CH$_{3}$CHCHC adsorbed on the Ru(0001) surface was studied in rev-vdW-DF2, where its shortest bond from adsorbate C to surface Ru equals 1.99 Å, its longest C-C bond length within the adsorbate equals 1.51 Å and its longest C-H bond length within the adsorbate equals 1.12 Å.